Formula	Space group	Theory	Mean imaginary part of the interband dielectric function from 800 to 2500 nm
InTi4S8	R-3m	r2SCAN	13
rhombohedral Sc2N	R-3m	r2SCAN	18